HISS predicts that V_{In}^0 in In3GaAl2N6 (R3) (calculated in a cell of 24 atoms) has a calculated largest energy gap near the Fermi level of 1.252 eV, a calculated HOMO-LUMO gap of 1.252 eV, a cell spin magnetic moment of 3 Bohr magnetons and a largest atomic spin magnetic moment of 0.725 Bohr magnetons.

B3LYP gives C_{Ni}^0 in NiCN2 (Cmcm) (calculated in a cell of 32 atoms) (remark: doubtful: the run may have ended in a false, metastable or unconverged electronic or spin state) a calculated largest energy gap near the Fermi level of 1.897 eV, a calculated HOMO-LUMO gap of 1.897 eV and a cell spin magnetic moment of 0.000 Bohr magnetons.

HSE06 predicts that Zr_{Hf} in Sr2HfSnO6 (P21/c) (1 of 4 replaced) has a calculated largest energy gap near the Fermi level of 6.006 eV and a calculated HOMO-LUMO gap of 6.006 eV.

HSE06 predicts that V_{Cs}^0 in CsKO2 (C2/c) (calculated in a cell of 32 atoms) (remark: doubtful: the cell's symmetry or starting geometry may have kept it from a lower structure) has a calculated largest energy gap near the Fermi level of 2.887 eV, a calculated HOMO-LUMO gap of 0.178 eV and a largest atomic spin magnetic moment of 0.201 Bohr magnetons.

HSE06 predicts that Bi_{Sb} (site 2 of 2) in In2PSb (P1) (1 of 9 replaced) has a calculated largest energy gap near the Fermi level of 0.440 eV and a calculated HOMO-LUMO gap of 0.440 eV.

HSE06 gives Sb_{Ge} in phenacite-type Zn2GeO4 (1 of 6 replaced) a calculated largest energy gap near the Fermi level of 3.204 eV and a calculated HOMO-LUMO gap of 0.000 eV. As measured, undoped Zn2GeO4 (R-3) has a band gap of 4.9 eV (300 K).

PBEsol predicts that a neutral Sn vacancy in Mg3ZnSn2O8 (Imm2) (28-atom cell) has a calculated largest energy gap near the Fermi level of 2.116 eV and a calculated HOMO-LUMO gap of 0.000 eV.

PBEsol+SOC predicts that GaAl4BN6 (P3) has a calculated largest energy gap near the Fermi level of 3.904 eV and a calculated HOMO-LUMO gap of 3.904 eV.